[DFT-r2SCAN] NiRhBO5 in Cc, (110) facet, O termination above B, O and NiO: work function = 6.88 eV